Computed values

ScInN2 [P3m1], +1.5% biaxial strain in the (0001) plane; DFT-PBEsol; strain energy: 3.843 meV per atom; ⟨σ$_{∥}$⟩ (tension positive): 2.702 GPa
Sr2ScNbO6 [I4/m], +3% uniaxial strain along [100]; DFT-PBEsol; strain energy: 7.170 meV per atom; stress along the uniaxial loading direction (positive for tension): 6.111 GPa